Simulation summary

PET-OMat-S (machine-learned potential) predicts that NiPtRuSi₆ (No. 44) has a bulk modulus of 152 GPa. optB88-vdW predicts that rock-salt CHf (No. 225) (remark: without LO-TO splitting) has a top optical phonon of 421 cm⁻¹.